{"compound": "CdMgTe2", "space_group": "P-4m2", "method": "MS0", "calculated smallest valence-to-conduction band gap at the same k-point [eV]": 1.857}
{"compound": "Cu2GeSb2", "space_group": "I-42d", "method": "DFT-HSE06", "calculated E_gap [eV]": 0.00}
{"compound": "Ba2ZnAsBi", "space_group": "P2_1/m", "system": "biaxially strained by -1% in the (010) plane", "method": "DFT-HSE06", "cell parameter a [Å]": 7.919, "lattice constant b [Å]": 4.729, "lattice constant c [Å]": 10.01, "ρ [g/cc]": 5.770, "average nearest-neighbour interatomic distance [Å]": 2.774, "minimum first-shell distance around Bi [Å]": 2.798}
{"compound": "CdNaAsO4", "space_group": "I-4", "method": "DFT-PBEsol", "effective mass of electrons [m_e]": 0.44}